Task: estimate the GFN1-xTB (tight binding) result for GeSi (space group I-4m2, #119).
Answer: V/N 17.9 Å^3/atom

Q: What does PBEsol give for C5HfTa2V2 (space group Immm, #71) (-0.8% equibiaxial strain in (010))?
A: The V/N is 10.3 Å^3/atom.